According to PBEsol on rescaled r2SCAN geometries, a freestanding (001) thin film (t = 1.17 nm) of TaAs in I41md (asymmetric slab of 8 atomic layers, ordered N adlayer (8.4 atoms/nm²) on the Ta-terminated top surface, 300 K, transport along the higher-conductivity in-plane <100> direction) (remark: not checked against measurements) has a ballistic electrical conductance per unit transverse length of 6.00 G₀/nm, a ballistic electrical conductance divided by cross-section area of 0.399 ×10¹⁵ S/m², a ballistic conductance per unit area relative to bulk of 9.85 and a bulk-normalized conductivity (CRTA, same τ as bulk) of 6.99.
At the RPBE on rescaled r2SCAN geometries level, a freestanding (110) thin film (t = 0.84 nm) of ZrSi2 in Cmcm ([1-10] transport at 300 K, 14-atomic-layer slab with two Si-terminated surfaces, each cleaved 0.37 Å above the underlying Si layer) (remark: not checked against measurements) shows a conductance per unit width in the ballistic limit (Fermi energy shifted by -0.2 eV) of 3.46 G₀/nm, a conductance per unit width in the ballistic limit (Fermi energy shifted by -0.1 eV) of 3.30 G₀/nm, a conductance per unit width in the ballistic limit (Fermi energy shifted by +0.1 eV) of 2.40 G₀/nm and a conductance per unit width in the ballistic limit (Fermi energy shifted by +0.2 eV) of 2.31 G₀/nm.
At the RPBE on rescaled r2SCAN geometries level, a freestanding (110) thin film (t = 1.06 nm) of OsAl in Pm-3m (5-monolayer film, J ∥ [1-10], 300 K) (remark: not checked against measurements) shows a ballistic electrical conductance per unit transverse length of 12.3 G₀/nm, a ballistic electrical conductance divided by cross-section area of 0.889 ×10¹⁵ S/m², a ballistic conductance per unit area relative to bulk of 0.667 and a bulk-normalized conductivity (CRTA, same τ as bulk) of 0.506.
According to DFT (r2SCAN), a freestanding (112) thin film (t = 1.88 nm) of Al3Hf in I4/mmm (TiAl3-type structure, 8 atomic layers, 300 K, conduction along [11-1]) (remark: not checked against measurements) has a conductance per unit width in the ballistic limit (Fermi energy shifted by -0.2 eV) of 9.00 G₀/nm, a conductance per unit width in the ballistic limit (Fermi energy shifted by -0.1 eV) of 8.04 G₀/nm, a conductance per unit width in the ballistic limit (Fermi energy shifted by +0.1 eV) of 8.50 G₀/nm and a conductance per unit width in the ballistic limit (Fermi energy shifted by +0.2 eV) of 7.86 G₀/nm.
At the RPBE on rescaled r2SCAN geometries level, a freestanding (10-10) thin film (t = 1.27 nm) of Ti in P63/mmc (10 atomic layers, both surfaces Ti-terminated and cleaved 0.85 Å above the next layer, T = 300 K, transport along [0001]) (remark: not checked against measurements; functionals differ widely on its moments) shows a ballistic electrical conductance per unit transverse length of 8.27 G₀/nm, a ballistic electrical conductance divided by cross-section area of 0.499 ×10¹⁵ S/m², a ballistic conductance per unit area relative to bulk of 0.723, a bulk-normalized conductivity (CRTA, same τ as bulk) of 0.451 and a majority-spin ballistic conductance fraction G_maj/(G_maj + G_min) of 59 %.
At the RPBE on rescaled r2SCAN geometries level, a freestanding (100) thin film (t = 0.69 nm) of Al2Sc in Fd-3m (7-layer slab, both surfaces Al-terminated, T = 300 K, transport along the higher-conductance in-plane <110> direction) (remark: not checked against measurements; the relaxation wasn't fully converged; functionals differ widely on its moments) shows a conductance per unit width in the ballistic limit (Fermi energy shifted by -0.2 eV) of 4.10 G₀/nm, a conductance per unit width in the ballistic limit (Fermi energy shifted by -0.1 eV) of 3.79 G₀/nm, a conductance per unit width in the ballistic limit (Fermi energy shifted by +0.1 eV) of 3.23 G₀/nm and a conductance per unit width in the ballistic limit (Fermi energy shifted by +0.2 eV) of 3.00 G₀/nm.
At the DFT (r2SCAN) level, a free-standing 1.18 nm thick (001) film of W2N in I41/amd (18 atomic layers, both faces W-terminated and cut 0.14 Å above the next N layer, 300 K, current along the more conductive in-plane <100> axis) (remark: not checked against measurements) shows a ballistic electrical conductance per unit transverse length of 12.0 G₀/nm, a ballistic electrical conductance divided by cross-section area of 0.790 ×10¹⁵ S/m², a ballistic conductance per unit area relative to bulk of 0.899 and a bulk-normalized conductivity (CRTA, same τ as bulk) of 0.755.
According to PBEsol + non-self-consistent spin-orbit coupling on rescaled r2SCAN geometries, a freestanding (10-11) thin film (t = 1.13 nm) of NbSi2 in P6222 ([11-2-3] transport at 300 K, 29-atomic-layer slab with two Si-terminated surfaces, each cleaved 0.67 Å above the underlying Si layer) (remark: not checked against measurements; partly reconstructed from the ideal cut) has a ballistic electrical conductance per unit transverse length of 3.63 G₀/nm, a ballistic electrical conductance divided by cross-section area of 0.249 ×10¹⁵ S/m², a ballistic conductance per unit area relative to bulk of 0.660 and a bulk-normalized conductivity (CRTA, same τ as bulk) of 0.317.
According to RPBE on rescaled r2SCAN geometries, a freestanding (001) thin film (t = 1.79 nm) of PtSi in Pnma (24-atomic-layer slab, both surfaces Si-terminated, unrelaxed spacing of 0.66 Å to the subsurface Pt layer, T = 300 K, transport along [100]) (remark: not checked against measurements) has a ballistic electrical conductance per unit transverse length of 7.94 G₀/nm, a ballistic electrical conductance divided by cross-section area of 0.341 ×10¹⁵ S/m², a ballistic conductance per unit area relative to bulk of 0.785 and a bulk-normalized conductivity (CRTA, same τ as bulk) of 0.638.
According to PBEsol + non-self-consistent spin-orbit coupling on rescaled r2SCAN geometries, a freestanding (110) thin film (t = 2.96 nm) of Rh in Fm-3m (22-monolayer film, J ∥ [001], 300 K) (remark: not checked against measurements; functionals differ widely on its moments) has a ballistic electrical conductance per unit transverse length of 51.8 G₀/nm, a ballistic electrical conductance divided by cross-section area of 1.36 ×10¹⁵ S/m², a ballistic conductance per unit area relative to bulk of 0.582 and a bulk-normalized conductivity (CRTA, same τ as bulk) of 0.350.
At the PBEsol + non-self-consistent spin-orbit coupling on rescaled r2SCAN geometries level, a freestanding (100) thin film (t = 2.98 nm) of ZrN in Fm-3m (13-monolayer film, J ∥ [001], 300 K) (remark: not checked against measurements) shows a ballistic electrical conductance per unit transverse length of 36.9 G₀/nm, a ballistic electrical conductance divided by cross-section area of 0.967 ×10¹⁵ S/m², a ballistic conductance per unit area relative to bulk of 0.919 and a bulk-normalized conductivity (CRTA, same τ as bulk) of 0.841.
According to RPBE on rescaled r2SCAN geometries, a free-standing 0.62 nm thick (010) film of TiSi2 in Fddd (with a the shortest axis and c the longest, 9 atomic layers, both faces Si-terminated and cut 0.72 Å above the next Ti layer, with 4.9 O atoms/nm² adsorbed in an ordered layer on the top face, 300 K, current along [100]) (remark: not checked against measurements; very sensitive to the Fermi level) has a conductance per unit width in the ballistic limit (Fermi energy shifted by -0.2 eV) of 2.42 G₀/nm, a conductance per unit width in the ballistic limit (Fermi energy shifted by -0.1 eV) of 1.76 G₀/nm, a conductance per unit width in the ballistic limit (Fermi energy shifted by +0.1 eV) of 2.97 G₀/nm and a conductance per unit width in the ballistic limit (Fermi energy shifted by +0.2 eV) of 2.99 G₀/nm.
At the DFT (r2SCAN) level, a freestanding (101) thin film (t = 1.12 nm) of CuAl2 in I4/mcm (18 atomic planes, both sides ending in Al 0.34 Å above the adjacent Cu plane as cut, ordered F overlayer adsorbed on the upper side at 4.3 atoms nm⁻², current in the [1-1-1] direction at 300 K) (remark: not checked against measurements) shows a ballistic electrical conductance per unit transverse length of 6.58 G₀/nm, a ballistic electrical conductance divided by cross-section area of 0.454 ×10¹⁵ S/m², a ballistic conductance per unit area relative to bulk of 0.475 and a bulk-normalized conductivity (CRTA, same τ as bulk) of 0.299.
According to PBEsol + non-self-consistent spin-orbit coupling on rescaled r2SCAN geometries, a free-standing 2.99 nm thick (10-10) film of Pt2Al3 in P-3m1 (25 atomic layers, both faces Al-terminated, 300 K, current along [0001]) (remark: not checked against measurements) has a conductance per unit width in the ballistic limit (Fermi energy shifted by -0.2 eV) of 11.8 G₀/nm, a conductance per unit width in the ballistic limit (Fermi energy shifted by -0.1 eV) of 10.7 G₀/nm, a conductance per unit width in the ballistic limit (Fermi energy shifted by +0.1 eV) of 8.98 G₀/nm and a conductance per unit width in the ballistic limit (Fermi energy shifted by +0.2 eV) of 8.49 G₀/nm.
According to RPBE on rescaled r2SCAN geometries, a freestanding (0001) thin film (t = 3.1 nm) of Pd2Al3 in P-3m1 (30-atomic-layer slab, both surfaces Al-terminated, unrelaxed spacing of 1.02 Å to the subsurface Pd layer, T = 300 K, transport along [11-20]) (remark: not checked against measurements) has a ballistic electrical conductance per unit transverse length of 21.8 G₀/nm, a ballistic electrical conductance divided by cross-section area of 0.539 ×10¹⁵ S/m², a ballistic conductance per unit area relative to bulk of 0.988 and a bulk-normalized conductivity (CRTA, same τ as bulk) of 0.893.
According to DFT (r2SCAN), a freestanding (100) thin film (t = 0.21 nm) of Mo2N in I41/amd (1 monolayer, 300 K, transport along [010]) (remark: not checked against measurements; magnetic here, unlike the bulk, perhaps spuriously) has a ballistic electrical conductance per unit transverse length of 2.77 G₀/nm, a ballistic electrical conductance divided by cross-section area of 1.01 ×10¹⁵ S/m², a ballistic conductance per unit area relative to bulk of 1.09, a bulk-normalized conductivity (CRTA, same τ as bulk) of 1.11 and a percentage of ballistic conductance from the spin channel that dominates transport of 50 %.